Cu<sub>2</sub>FeIrO<sub>4</sub> in P-3m1, #164 / r2SCAN+U / principal EFG component V<sub>zz</sub> at the Ir site 5.07 ×10²¹ V/m² / Ir quadrupolar asymmetry parameter η<sub>Q</sub> 0.06 / absolute value of eQV_zz/h at the iridium nucleus 100 MHz / highest zero-field quadrupole resonance frequency of the Ir nuclei 50.0 MHz
Cu2AuSiS4 in I-42m / r2SCAN meta-GGA / principal EFG component V<sub>zz</sub> at the Au site 10.2 ×10²¹ V/m² / Au quadrupolar asymmetry parameter η<sub>Q</sub> 0.00
C15H13HgNOS2 in Cc / r2SCAN+rVV10 / principal EFG component V<sub>zz</sub> at the Hg site -81.8 ×10²¹ V/m² / Hg quadrupolar asymmetry parameter η<sub>Q</sub> 0.29
Na3Li3HgCl8 in R-3m / r2SCAN meta-GGA / principal EFG component V<sub>zz</sub> at the Li site -0.013 ×10²¹ V/m² / Li quadrupolar asymmetry parameter η<sub>Q</sub> 0.05
Ni<sub>3</sub>PtSi<sub>2</sub> in P4mm, #99 / r2SCAN meta-GGA / principal EFG component V<sub>zz</sub> at the Pt site -12.9 ×10²¹ V/m² / Pt quadrupolar asymmetry parameter η<sub>Q</sub> 0.00
BaMgPtGe<sub>2</sub> in I-4m2, #119 / r2SCAN meta-GGA / principal EFG component V<sub>zz</sub> at the Pt site 2.94 ×10²¹ V/m² / Pt quadrupolar asymmetry parameter η<sub>Q</sub> 0.00
Ba<sub>8</sub>Pd<sub>2</sub>PtIn in P2/m, #10 / r2SCAN meta-GGA / principal EFG component V<sub>zz</sub> at the Pt site -10.5 ×10²¹ V/m² / Pt quadrupolar asymmetry parameter η<sub>Q</sub> 0.20
NiPt<sub>6</sub>Au in P4/mmm, #123 / r2SCAN meta-GGA / principal EFG component V<sub>zz</sub> at the Au site 2.24 ×10²¹ V/m² / Au quadrupolar asymmetry parameter η<sub>Q</sub> 0.00
Zr<sub>4</sub>FePt in I422, #97 / r2SCAN meta-GGA / principal EFG component V<sub>zz</sub> at the Pt site -9.53 ×10²¹ V/m² / Pt quadrupolar asymmetry parameter η<sub>Q</sub> 0.00
BaRhIr<sub>2</sub>Ga<sub>4</sub> in R-3m, #166 / r2SCAN meta-GGA / principal EFG component V<sub>zz</sub> at the Ir site -0.36 ×10²¹ V/m² / Ir quadrupolar asymmetry parameter η<sub>Q</sub> 0.00 / absolute value of eQV_zz/h at the iridium nucleus 7.07 MHz / highest zero-field quadrupole resonance frequency of the Ir nuclei 3.53 MHz
Mg<sub>2</sub>NiIrAs<sub>2</sub> in Ibam, #72 / r2SCAN meta-GGA / principal EFG component V<sub>zz</sub> at the Ir site -5.68 ×10²¹ V/m² / Ir quadrupolar asymmetry parameter η<sub>Q</sub> 0.21 / absolute value of eQV_zz/h at the iridium nucleus 112 MHz / highest zero-field quadrupole resonance frequency of the Ir nuclei 56.5 MHz
CaAu2F12 in C2 / r2SCAN+rVV10 / principal EFG component V<sub>zz</sub> at the Au site -3.55 ×10²¹ V/m² / Au quadrupolar asymmetry parameter η<sub>Q</sub> 0.09
ordered Mg<sub>0.5</sub>Hg<sub>0.25</sub>Cd<sub>0.25</sub>Se in I-42m, #121 / r2SCAN+rVV10 / principal EFG component V<sub>zz</sub> at the Hg site -1.87 ×10²¹ V/m² / Hg quadrupolar asymmetry parameter η<sub>Q</sub> 0.00
BaLa2Zn in P4/mmm / r2SCAN meta-GGA / principal EFG component V<sub>zz</sub> at the Zn site 0.49 ×10²¹ V/m² / Zn quadrupolar asymmetry parameter η<sub>Q</sub> 0.00 / absolute value of eQV_zz/h at the zinc nucleus 1.46 MHz / highest zero-field quadrupole resonance frequency of the Zn nuclei 0.438 MHz
Ba2PdAu6Si in R-3m / r2SCAN meta-GGA / principal EFG component V<sub>zz</sub> at the Au site -30.1 ×10²¹ V/m² / Au quadrupolar asymmetry parameter η<sub>Q</sub> 0.06 / absolute value of eQV_zz/h at the gold nucleus 398 MHz / highest zero-field quadrupole resonance frequency of the Au nuclei 199 MHz
Sr2Ca6RhAg in Fm-3m / r2SCAN meta-GGA / principal EFG component V<sub>zz</sub> at the Ag site 0.00 ×10²¹ V/m²